First-principles data

Sr8Al7 (space group P213), interstitial H; r²SCAN; interstitial hydrogen binding energy: 0.83 eV; excess volume of the cell with one added H atom over the pristine cell: -3.2 Å³; M_tot(host cell + one H atom) − M_tot(host cell): -0.81 Bohr magnetons
sigma-phase Nb2Pt, H interstitial defect; r²SCAN; interstitial hydrogen binding energy: 0.24 eV; excess volume of the cell with one added H atom over the pristine cell: 2.4 Å³; M_tot(host cell + one H atom) − M_tot(host cell): 0.00 Bohr magnetons
Pr2Ni5B4 (space group C2/m), H interstitial defect; r²SCAN (remark: 4f moments left out); interstitial hydrogen binding energy: 0.15 eV; excess volume of the cell with one added H atom over the pristine cell: 3.6 Å³; M_tot(host cell + one H atom) − M_tot(host cell): 0.00 Bohr magnetons
Hf2CoP (space group P21/m), H interstitial defect; r²SCAN (remark: in a cell of 16 atoms); interstitial hydrogen binding energy: 0.63 eV; excess volume of the cell with one added H atom over the pristine cell: 1.6 Å³
Cu8Ga (space group I4/mmm), H interstitial defect; r²SCAN; interstitial hydrogen binding energy: -0.43 eV; excess volume of the cell with one added H atom over the pristine cell: 2.7 Å³; M_tot(host cell + one H atom) − M_tot(host cell): 0.00 Bohr magnetons
platinum pernitride (PtN2) (space group Pa-3), H interstitial defect; r²SCAN; interstitial hydrogen binding energy: -2.51 eV; excess volume of the cell with one added H atom over the pristine cell: 6.6 Å³; M_tot(host cell + one H atom) − M_tot(host cell): 1 Bohr magnetons
distorted-rutile niobium dioxide (space group I41/a), H interstitial defect; r²SCAN; interstitial hydrogen binding energy: -0.89 eV; excess volume of the cell with one added H atom over the pristine cell: 3.6 Å³; M_tot(host cell + one H atom) − M_tot(host cell): 1 Bohr magnetons
Zn2Sn2Sb3P (space group C2), H interstitial defect; r2SCAN+rVV10 (remark: may include the filling of a band); interstitial hydrogen binding energy: -1.22 eV
MnNi5 (space group Cmmm), H interstitial defect; r²SCAN; interstitial hydrogen binding energy: -0.06 eV; excess volume of the cell with one added H atom over the pristine cell: 2.2 Å³; M_tot(host cell + one H atom) − M_tot(host cell): -0.13 Bohr magnetons; net magnetic moment reduction caused by one added H atom: 0.13 Bohr magnetons
Ga4SnSb2Te (space group I-42m), H interstitial defect; r2SCAN+rVV10 (remark: sensitive to the k-mesh, may include the filling of a band); interstitial hydrogen binding energy: -1.41 eV
Mg6In2N (space group P4/mmm), interstitial H; r²SCAN (remark: in a cell of 18 atoms); interstitial hydrogen binding energy: -0.14 eV; excess volume of the cell with one added H atom over the pristine cell: 0.6 Å³
Zr2V2C3 (space group C2/m), H interstitial defect; r²SCAN; interstitial hydrogen binding energy: 0.56 eV; excess volume of the cell with one added H atom over the pristine cell: 1.1 Å³; M_tot(host cell + one H atom) − M_tot(host cell): 0.00 Bohr magnetons
Pt3Sn2Sb4 (space group Pm), H interstitial defect; r²SCAN; interstitial hydrogen binding energy: -0.38 eV; excess volume of the cell with one added H atom over the pristine cell: 4.5 Å³; M_tot(host cell + one H atom) − M_tot(host cell): 0.00 Bohr magnetons
Zr3PbO (space group Cmcm), H interstitial defect; r²SCAN; interstitial hydrogen binding energy: 0.43 eV; excess volume of the cell with one added H atom over the pristine cell: 1.0 Å³; M_tot(host cell + one H atom) − M_tot(host cell): 0.00 Bohr magnetons
NdNi6Ge4 (space group P-6m2), interstitial H; r²SCAN (remark: 4f moments left out); interstitial hydrogen binding energy: -0.55 eV; excess volume of the cell with one added H atom over the pristine cell: 3.1 Å³; M_tot(host cell + one H atom) − M_tot(host cell): 0.00 Bohr magnetons
Ba3Zr2O7 (space group I4/mmm), H interstitial defect; r²SCAN (remark: may include the filling of a band); interstitial hydrogen binding energy: -2.11 eV
wurtzite magnesium telluride (space group P63mc), H interstitial defect; r2SCAN+rVV10; interstitial hydrogen binding energy: -1.91 eV; excess volume of the cell with one added H atom over the pristine cell: 1.0 Å³; M_tot(host cell + one H atom) − M_tot(host cell): 1 Bohr magnetons
L21 ScPd2Ga, H interstitial defect; r²SCAN; interstitial hydrogen binding energy: -0.35 eV; excess volume of the cell with one added H atom over the pristine cell: 4.7 Å³; M_tot(host cell + one H atom) − M_tot(host cell): 0.00 Bohr magnetons
W11Mo5 (space group Pm), H interstitial defect; r²SCAN; interstitial hydrogen binding energy: -0.66 eV; excess volume of the cell with one added H atom over the pristine cell: 2.9 Å³; M_tot(host cell + one H atom) − M_tot(host cell): 0.00 Bohr magnetons
HfNb2Tc (space group Immm), H interstitial defect; r²SCAN; interstitial hydrogen binding energy: 0.33 eV; excess volume of the cell with one added H atom over the pristine cell: 3.4 Å³; M_tot(host cell + one H atom) − M_tot(host cell): 0.00 Bohr magnetons
MgHgZn2Se4 (space group I-42m), H interstitial defect; r2SCAN+rVV10 (remark: may include the filling of a band); interstitial hydrogen binding energy: -1.92 eV
MnP-type NiSi (space group Pnma), interstitial H; r²SCAN; interstitial hydrogen binding energy: -1.09 eV; excess volume of the cell with one added H atom over the pristine cell: 2.4 Å³; M_tot(host cell + one H atom) − M_tot(host cell): 0.00 Bohr magnetons
NiRuS4 (space group P21/c), H interstitial defect; r²SCAN; interstitial hydrogen binding energy: -1.24 eV; excess volume of the cell with one added H atom over the pristine cell: 5.8 Å³; M_tot(host cell + one H atom) − M_tot(host cell): 1 Bohr magnetons
Hf2InN (space group P63/mmc), H interstitial defect; r²SCAN; interstitial hydrogen binding energy: -0.13 eV; excess volume of the cell with one added H atom over the pristine cell: 1.7 Å³; M_tot(host cell + one H atom) − M_tot(host cell): 0.00 Bohr magnetons